DFT results

InGa6AlN8 [F-43m], neutral N vacancy (next to 3 Ga and 1 In), 32-atom cell; DFT (PBEsol); mean radial displacement of the defect's first coordination shell (positive outward): -0.061 Å; largest displacement of a host atom: 0.417 Å
tetragonal HfRhNi2 [P4/mmm, No. 123], neutral vacant Rh site (Va(Rh)), 32-atom cell; r2SCAN meta-GGA; mean radial displacement of the defect's first coordination shell (positive outward): -0.015 Å; largest displacement of a host atom: 0.068 Å
tetragonal TaPt9Cu2 [P4/mmm, No. 123], neutral vacant Cu site (Va(Cu)), 24-atom cell; r2SCAN meta-GGA; mean radial displacement of the defect's first coordination shell (positive outward): -0.016 Å; largest displacement of a host atom: 0.035 Å
rhombohedral Mg3Zn4Se7 [R3m, No. 160], neutral vacant Zn site (Va(Zn)) (site 4 of 4), 42-atom cell; r2SCAN meta-GGA; mean radial displacement of the defect's first coordination shell (positive outward): -0.045 Å; largest displacement of a host atom: 0.089 Å